DFT results

MnCo5 [#65] was studied in PET-OMat-S (machine-learned potential), where its Hill shear modulus equals 73.64 GPa, its polycrystalline Young's modulus (Hill) equals 183.3 GPa, its Poisson's ratio (Hill) equals 0.244, its longitudinal sound speed in the polycrystalline material equals 5.011 km/s, its polycrystalline shear wave velocity equals 2.915 km/s and its Debye temperature from elastic constants equals 430.8 K.
KAuC2N2 [R-3m] was studied in PET-OMAD-S (machine-learned potential), where its Hill shear modulus equals 8.09 GPa, its polycrystalline Young's modulus (Hill) equals 20.32 GPa, its elastic stiffness c11 equals 14.93 GPa, its elastic stiffness c12 equals 1.89 GPa, its elastic stiffness c13 equals 16.09 GPa and its elastic stiffness c33 equals 84.12 GPa.